First-principles data

* Mg$_{4}$ZnS$_{5}$ (magnesium zinc sulfide) in R3m: SevenNet-l3i5+D3(BJ) (machine-learned potential) incompressibility 63 GPa
* Ba$_{2}$InRh$_{3}$O$_{8}$ (barium indium rhodium oxide) in R3m: PBEsol incompressibility 122 GPa